{"compound": "Zr4CN2", "space_group": "#139", "method": "DFT-PBEsol", "intrinsic resistivity at 300 K [μΩ-cm]": 33.4}
{"compound": "NbMoSi", "space_group": "Fmmm", "method": "DFT-PBEsol", "intrinsic resistivity at 300 K [μΩ-cm]": 40.0}
{"compound": "Ti3Mo2Ni", "space_group": "P4/mmm", "system": "on the lattice of Ti3Mo2Al", "method": "DFT-PBEsol", "intrinsic resistivity at 300 K [μΩ-cm]": 39.1}
{"compound": "Sc3Ca", "space_group": "#187", "method": "DFT-r2SCAN", "remark": "doubtful", "intrinsic resistivity at 300 K [μΩ-cm]": 104.5}